DFT results

When CuAu-ordered Ga0.5Al0.5As is calculated with r2SCAN+rVV10, the magnetization M is 0.0 μB/atom.
When PbU2O4Cl4 in C2/m is calculated with r2SCAN+rVV10, the formation enthalpy is -2.6 eV/atom.